formula; system; method; remark; result
Si4O5N2 (amorphous); one H2 molecule, bottleneck geometry for a single cell: centre to nearest atom of the empty glass 1.79 Å, ring composition 7 Si, 1 N and 6 O, shortest guest–glass separation H···O 2.20 Å; rev-vdW-DF2 on r²SCAN+rVV10 geometries; "not checked against measurements; a learned potential made the glass"; "permeation activation energy E_P (maximum along the most favorable pathway through the glass, measured from the free gas) 0.96 eV; activation energy for diffusion, from the most stable site to the top of the easiest path through the glass 1.07 eV"
amorphous TiO2 with 4.1×10¹⁴ OH/cm²; "reaction O-H* + TiCl4 → O-TiCl3* + HCl at a full inhibitor layer of aniline (bound by aniline + OH* → C6H6N* + H2O; 2.7 per nm²), at a gas pressure of 10 Pa, in a 1.46 nm² simulation cell"; transition-state theory on r²SCAN+rVV10; "not checked against measurements; one patch of a glass that a learned potential made; with estimated vibrations"; "Arrhenius activation energy for reaction from the adsorbed state (250 °C) 0.83 eV; log₁₀ of the Arrhenius prefactor for the surface reaction starting from the adsorbed state, in s⁻¹, at 250 °C 13.1; base-10 logarithm of the unimolecular rate constant from the adsorbed state in s⁻¹ at 250 °C 5.1; E_a for desorption of the gaseous product (Arrhenius, 250 °C) 0.25 eV; log10(A_des / s⁻¹) for the gaseous product at 250 °C 15.2; common logarithm of k_des in s⁻¹ for the volatile product at 250 °C 12.8"